Relaxed structures from a DFT study of Ta at the Σ5 (310)[001] symmetric tilt grain boundary in bcc W

They can include metastable forms and reference structures, such as a clean host or a free molecule. Learned potentials proposed many of the starting structures, and made any amorphous part.

A bicrystal and its third vector (TaW129), relaxed in r2SCAN:
130
Lattice="7.9225 5.0106 0.0008 -7.9225 5.0106 -0.0008 0.0025 0 26.7029" pbc="T T T"
W -6.339 4.468 -0.001
W -3.169 4.468 -0.001
W 0 4.468 -0.001
W 3.169 4.468 0
W 6.338 4.467 0.001
W 0.376 1.501 1.229
W -4.378 6.514 1.229
W -1.208 6.512 1.23
W 1.961 6.513 1.23
W 5.13 6.513 1.229
W -4.455 3.509 2.149
W -1.286 3.509 2.149
W 1.883 3.509 2.15
W 5.052 3.509 2.151
W 0.299 8.519 2.15
W -6.029 5.496 3.164
W -2.861 5.496 3.165
W 0.308 5.496 3.165
W 3.477 5.496 3.165
W 6.647 5.496 3.166
W -2.859 2.508 4.177
W 0.31 2.508 4.176
W 3.479 2.509 4.178
W -1.274 7.519 4.178
W 1.895 7.519 4.178
W -4.448 4.506 5.164
W -1.279 4.507 5.165
W 1.89 4.508 5.166
W 5.059 4.508 5.167
W 0.306 9.518 5.166
W -1.274 1.498 6.164
W 1.894 1.499 6.164
W -2.859 6.509 6.163
W 0.309 6.509 6.165
W 3.478 6.508 6.164
W -2.859 3.505 7.176
W 0.309 3.506 7.176
W 3.479 3.506 7.177
W -1.274 8.517 7.177
W 1.895 8.516 7.178
W 0.304 0.497 8.177
W -4.448 5.505 8.169
W -1.279 5.506 8.173
W 1.89 5.507 8.178
W 5.058 5.51 8.177
W -1.272 2.497 9.165
W 1.897 2.495 9.164
W -2.856 7.51 9.158
W 0.311 7.505 9.167
W 3.48 7.506 9.163
W -6.036 4.517 10.175
W -2.863 4.52 10.178
W 0.31 4.515 10.178
W 3.476 4.522 10.177
W 6.644 4.524 10.177
W 0.296 1.496 11.197
W -4.466 6.511 11.158
W -1.277 6.512 11.18
W 1.887 6.505 11.196
W 5.055 6.506 11.198
W -4.4 3.486 12.106
W -1.21 3.503 12.122
W 1.965 3.495 12.121
W 5.125 3.502 12.113
W 0.371 8.517 12.118
W 0.006 5.547 13.348
W 6.34 5.543 13.349
W -6.341 5.547 13.354
W 3.169 5.543 13.354
Ta -3.167 5.592 13.351
W -5.127 3.503 14.579
W -1.936 3.485 14.596
W 1.215 3.505 14.585
W 4.383 3.501 14.591
W -0.38 8.505 14.581
W -0.302 1.495 15.505
W -5.061 6.513 15.522
W -1.872 6.512 15.544
W 1.289 6.508 15.505
W 4.452 6.507 15.504
W -6.645 4.516 16.523
W -3.472 4.521 16.523
W -0.3 4.517 16.527
W 2.865 4.524 16.526
W 6.033 4.523 16.526
W -1.891 2.496 17.539
W 1.278 2.496 17.537
W -3.478 7.511 17.545
W -0.308 7.507 17.539
W 2.861 7.508 17.538
W -0.304 0.496 18.524
W -5.057 5.506 18.528
W -1.888 5.505 18.534
W 1.282 5.509 18.526
W 4.45 5.51 18.526
W -3.475 3.506 19.525
W -0.306 3.505 19.524
W 2.863 3.506 19.526
W -1.891 8.517 19.525
W 1.279 8.517 19.526
W -1.889 1.497 20.538
W 1.28 1.498 20.539
W -3.475 6.508 20.54
W -0.306 6.509 20.539
W 2.863 6.508 20.539
W -5.057 4.506 21.536
W -1.888 4.506 21.537
W 1.281 4.507 21.536
W 4.45 4.507 21.537
W -0.303 9.518 21.536
W -3.477 2.507 22.525
W -0.308 2.507 22.525
W 2.861 2.507 22.525
W -1.892 7.518 22.525
W 1.277 7.518 22.526
W -6.642 5.496 23.537
W -3.473 5.496 23.538
W -0.305 5.496 23.538
W 2.864 5.496 23.537
W 6.033 5.496 23.538
W -5.05 3.509 24.553
W -1.881 3.509 24.553
W 1.287 3.509 24.554
W 4.456 3.509 24.555
W -0.297 8.519 24.554
W -0.371 1.503 25.472
W -5.124 6.513 25.472
W -1.956 6.513 25.473
W 1.214 6.512 25.473
W 4.382 6.513 25.473

A bicrystal and its third vector (TaW51), relaxed in r2SCAN:
52
Lattice="6.338 0 0.0013 -1.5845 5.0106 0 0.0055 0.0019 26.7321" pbc="T T T"
W 0.001 4.471 -0.001
W 3.17 4.467 0
W 0.379 1.504 1.228
W 3.547 1.503 1.229
W 1.886 3.511 2.15
W 5.055 3.511 2.149
W 1.895 0.487 3.165
W 5.064 0.488 3.165
W 0.313 2.51 4.176
W 3.482 2.51 4.177
W -1.276 4.51 5.165
W 1.893 4.509 5.166
W 1.895 1.501 6.164
W 5.065 1.5 6.163
W 0.312 3.509 7.176
W 3.48 3.507 7.178
W 0.308 0.501 8.176
W 3.478 0.496 8.173
W 1.898 2.498 9.166
W 5.069 2.503 9.161
W 0.306 4.522 10.178
W 3.475 4.527 10.182
W 0.309 1.506 11.187
W 3.466 1.503 11.168
W 1.948 3.484 12.123
W 5.127 3.509 12.127
W 1.587 0.537 13.37
Ta 4.759 0.583 13.366
W 1.217 3.508 14.598
W 4.407 3.492 14.621
W 2.868 1.507 15.542
W -0.286 1.511 15.564
W 2.872 4.531 16.55
W -0.294 4.527 16.554
W 1.281 2.503 17.566
W 4.449 2.506 17.573
W 2.872 0.503 18.556
W 6.04 0.504 18.561
W -0.301 3.513 19.554
W 2.869 3.513 19.555
W 1.285 1.506 20.568
W 4.454 1.505 20.57
W 1.287 4.514 21.565
W 4.456 4.514 21.567
W -0.301 2.514 22.554
W 2.868 2.515 22.556
W 1.286 0.492 23.567
W 4.455 0.492 23.568
W 1.295 3.516 24.583
W 4.465 3.515 24.582
W -0.367 1.507 25.503
W 2.803 1.509 25.503

A bicrystal and its third vector (TaW25), relaxed in r2SCAN:
26
Lattice="3.169 0 0.0019 1.5845 5.0106 0.0009 0.016 -0.0001 26.792" pbc="T T T"
W 3.166 4.473 0.001
W 3.541 1.504 1.232
W 1.881 3.51 2.151
W 1.887 0.487 3.165
W 3.475 2.51 4.18
W 1.887 4.509 5.167
W 1.887 1.5 6.165
W 3.472 3.507 7.18
W 0.303 0.496 8.176
W 1.894 2.502 9.165
W 3.464 4.528 10.188
W 3.468 1.511 11.168
W 1.937 3.487 12.14
Ta 1.598 0.581 13.4
W 1.259 3.487 14.654
W 2.897 1.511 15.626
W 2.901 4.528 16.606
W 1.302 2.502 17.629
W 2.893 0.496 18.618
W 2.893 3.507 19.613
W 1.309 1.5 20.629
W 4.478 4.509 21.626
W 2.89 2.51 22.614
W 1.309 0.487 23.629
W 1.315 3.51 24.643
W 2.824 1.504 25.562
